CoRu (P4/mmm) by PET-OMat-S (machine-learned potential) → mixing energy relative to Co and Ru in the Fm-3m structure 111.6 meV per atom
Co3Ru (Pm-3m) by WC (remark: doubtful: it includes the strain energy of another functional's geometry) → mixing energy relative to Co and Ru in the Fm-3m structure 105.2 meV per atom
CoRu3 (Pm-3m) by r²SCAN (remark: doubtful: it includes the strain energy of another functional's geometry) → mixing energy relative to Co and Ru in the Fm-3m structure 141.9 meV per atom